ScFeAl2 in P4/mmm
functional: PET-OMat-S (machine-learned potential)
remark: doubtful: it relaxed to a cell whose proportions differ from the given one's by over 8%; without LO-TO splitting
highest phonon wavenumber at q = 0 (without LO–TO splitting): 350 cm-1

Ti3Ru in Fm-3m
functional: DFT-PBEsol
remark: without LO-TO splitting
highest phonon wavenumber at q = 0 (without LO–TO splitting): 235 cm-1

Ti4NbN4 in I4/m
functional: DFT-PBEsol
remark: without LO-TO splitting
highest phonon wavenumber at q = 0 (without LO–TO splitting): 616 cm-1

germylpotassium in P21/m
functional: DFT-PBEsol
remark: without LO-TO splitting
highest phonon wavenumber at q = 0 (without LO–TO splitting): 1720 cm-1